First-principles data

* La3GaBr3 [Pm-3m]: PBE density of states within about 0.4 eV of the Fermi energy 0.388 states/eV per atom
* Pb2BrI3 [P3m1]: HSE06@PBE theoretical widest gap in the density of states around E_F 2.837 eV, theoretical HOMO-LUMO energy gap ΔE_HL 2.837 eV
* VCr3B3C [Amm2]: PET-OMat-S (machine-learned potential) (remark: without LO-TO splitting) ω_max(Γ) 834 cm^-1
* ordered Cd0.5Zn0.5Se0.25Te0.75 [R3m]: PBE lowest optical phonon frequency at Γ (imaginary shown as negative) 28.21 cm^-1
* BiCuSeO [P4/nmm], (100) surface, 7.9 Å film: PBE+D3 (remark: doubtful: it includes the strain energy of another functional's geometry) specific surface energy 0.73 J/m^2
* zircon-type YAsO4 [I4_1/amd]: PBEsol static relative permittivity 9.9
* Mg3Zn2CdO6 [P31m], (10-10) slab, thickness t = 10.0 Å: r²SCAN theoretical E_g (direct) 2.245 eV
* ordered CdS0.5Se0.5 [Pmn2_1]: HSE06@PBE theoretical E_gap 1.52 eV
* Ru5Rh2 [C2/m], (100) slab, thickness t = 4.4 Å: PBEsol theoretical E_gap 0.00 eV
* HfTiSiGe [Pm], (010) surface, 16.5 Å film: PBEsol density of states within about 0.2 eV of the Fermi energy 0.455 states/eV per atom
* WHfO4 [Pmmm], (010) slab, thickness t = 10.3 Å: PBE work function 5.59 eV
* HfTi2N3 [P-3m1], neutral Ti antisite on the Hf site (Ti_{Hf}), 24-site supercell: PBE mean outward displacement of first-shell atoms from the defect site -0.025 angstrom, max. displacement of host atoms 0.048 angstrom
* SrCdSnH2 [P3m1], (11-20) slab, thickness t = 9.5 Å: r²SCAN specific surface energy 0.54 J/m^2
* SrSnS3 [Pnma]: PBEsol formation enthalpy -1.18 eV per atom
* Ba4In2S5Te2 [P4/mbm], (100) slab, thickness t = 8.5 Å: PBE theoretical E_gap 2.04 eV
* Cs2O [Pnnm], (001) surface, 6.3 Å film: HSEsol theoretical E_gap 1.08 eV; vs experiment: Cs2O (R-3m): band gap 2.0 eV (n-type)
* Cd6Se3TeS2 [Cm]: Stillinger-Weber (force field) incompressibility 54 GPa
* NaCoF4 [Cmmm], (010) slab, thickness t = 7.1 Å: PBEsol specific surface energy 0.15 J/m^2
* ZrMoWN3 [Cmc2_1]: BLYP (remark: doubtful: it includes the strain energy of another functional's geometry) formation enthalpy -0.80 eV per atom
* ordered W0.5Mo0.5STe, 2D sheet: PBE electron effective mass m* 0.62 m_0
* MoSe2, neutral Se monovacancy (V_{Se}) in a sheet, 36-site supercell: LDA ionization potential 5.78 eV
* Pb3S2Se [P-3m1]: PBEsol (remark: doubtful: the gap is so narrow that the bands may be crossed or inverted) theoretical E_gap 0.12 eV
* ZnCd2Mn3Te6 [P312]: r²SCAN (remark: not the ground state) net magnetization 1.24 μB/atom
* Pb3Sn3S3Te2Se [Cm]: SevenNet-0 (machine-learned potential) incompressibility 30 GPa
* CsCl-type BeNi, (110) slab, thickness t = 3.7 Å: r²SCAN work function 5.02 eV
* ScSbSe2Te [R3m]: PBE+D3(BJ) cell length a 4.010 angstrom, unit-cell edge length c 28.65 angstrom, density 5.646 g cm⁻³, mean distance to the closest neighbouring atom 2.760 angstrom, mean interlayer d-spacing 9.550 angstrom
* RhCo [P-6m2], (11-20) slab, thickness t = 3.9 Å: PBEsol work function 4.56 eV
* NbP [I4_1md], neutral P antisite on the Nb site (P_{Nb}), Nb-rich limit, 36-atom supercell: PBE defect formation energy 6.19 eV
* Mg4SSe3 [P-6m2]: HSE06@PBE theoretical E_gap 3.15 eV
* ordered Hf0.75Zr0.25O2 [P1]: PBE theoretical E_gap 3.86 eV
* HfZrGe2O8 [I-4m2]: LDA second-order elastic constant C13 151.0 GPa, second-order elastic constant C33 476.0 GPa, second-order elastic constant C44 91.92 GPa
* SnSeS [Imma], (110) slab, thickness t = 8.0 Å: LDA (remark: doubtful: it includes the strain energy of another functional's geometry) specific surface energy 0.43 J/m^2